## Cu7Al (space group Fm-3m, no. 225), Zn(Al) center, 1/4 substitution
DFT (r2SCAN) results
substitution energy: 0.50 eV

## tetragonal Pt3Al (space group P4/mbm, no. 127), Ag(Pt) center (site 2 of 3), 1/24 substitution
DFT (r2SCAN) results
substitution energy: 0.68 eV

## Mg2Y3Au3Zn (space group Amm2, no. 38)
BEEF-vdW results
average DOS within approximately ±0.2 eV of the Fermi level: 0.729 states/eV per atom

## Ta2CrS5Se (space group Cm, no. 8), P(Se) center, 1/4 substitution
rVV10 results
remark: doubtful
substitution energy: 1.23 eV

## AgHgSI (space group P2_12_12_1, no. 19)
DFT (r2SCAN) results
calculated Eg: 1.80 eV

## Sc4AgIn2Ga (space group R-3m), (10-10) surface, 4.2 Å film
optPBE-vdW results
calculated Eg: 0.00 eV

## V3WRu2(010) slab (space group Cmmm, no. 65), 12.7 Å thick layer
DFT (r2SCAN) results
workfunction: 4.81 eV

## Ba5Sr5Mg2 (space group C2/m), neutral Ba vacancy (next to 4 Ba and 8 Sr), 36-atom cell
hybrid DFT (HSE06) results
average DOS within approximately ±0.4 eV of the Fermi level: 1.156 states/eV per atom

## ordered Al2Sn0.5Ge0.5Te (space group I-4, no. 82)
DFT (LDA) results
calculated Eg: 0.83 eV

## Ca2Pt4ZnSn3 (space group P-4m2, no. 115), Pt(i)[0] center, 30-atom supercell
hybrid DFT (HSE06) results
average DOS within approximately ±0.4 eV of the Fermi level: 0.380 states/eV per atom

## GaAl5 (space group P-6m2, no. 187)
r2SCAN+D3(BJ) results
average DOS within approximately ±0.4 eV of the Fermi level: 0.344 states/eV per atom

## Zr2Pd9Cu (space group P4/mmm, no. 123), Hf(Zr) center, 1/4 substitution
DFT (r2SCAN) results
average DOS within approximately ±0.4 eV of the Fermi level: 0.589 states/eV per atom

## AgCdGaTe3(010) slab (space group Cm, no. 8), 6.7 Å thick layer
hybrid DFT (HSE06) results
calculated Eg: 1.91 eV

## Pb7SSe4Te2 (space group C2/m, no. 12), Li(i)[0] center, 42-site supercell, all Δμ = 0 relative to the elemental phases
hybrid DFT (HSE06) results
remark: doubtful: it includes the strain energy of another functional's geometry
E_form: -0.45 eV

## ordered Zr0.5Ti0.5SeTe (space group Pm, no. 6), atomically thin sheet, 2-layer slab
rVV10 results
workfunction: 5.17 eV

## NbMo5PtAg (space group Pmm2, no. 25), Au(Ag) center, 1/4 substitution
DFT (r2SCAN) results
average DOS within approximately ±0.4 eV of the Fermi level: 0.957 states/eV per atom

## Mo3RuC2N2 (space group P-3m1, no. 164)
DFT (r2SCAN) results
average DOS within approximately ±0.4 eV of the Fermi level: 0.541 states/eV per atom

## BaLa2PdO5 (space group P4/mbm, no. 127), In(Pd) center, 1/4 substitution
r2SCAN+rVV10 results
calculated highest occupied to lowest unoccupied eigenvalue gap: 0.701 eV

## LaPd4In2 (space group I4/mmm)
DFT (PBEsol) results
E_f: -0.69 eV atom⁻¹

## Sc2HfIr2 (space group P-3m1), neutral Hf-on-Ir antisite, 45-atom cell, from the pure elements
DFT (LDA) results
remark: doubtful: it includes the strain energy of another functional's geometry
E_form: 4.04 eV

## Y3Cu7Zn2 (space group C2/m, no. 12), Zr(Y) center (16-fold site), 1/9 substitution
r2SCAN+SOC results
average DOS within approximately ±0.4 eV of the Fermi level: 0.561 states/eV per atom

## Mn2Fe5 (space group P-1), (010) surface, 10.6 Å film
hybrid DFT (HSE06) results
workfunction: 3.64 eV

## SrAg8Ga4 (space group C2/m, no. 12), Va(Ag)[0] center (10-fold site), 26-site supercell, all Δμ = 0 relative to the elemental phases
MS1 results
remark: doubtful: it includes the strain energy of another functional's geometry
E_form: 0.75 eV

## Zr4GaSi, thin (101)-oriented layer, thickness t ≈ 8 Å (ordered-cell indices), Sn substitution at the outermost Ga sites
hybrid DFT (HSE06) results
calculated Eg: 0.00 eV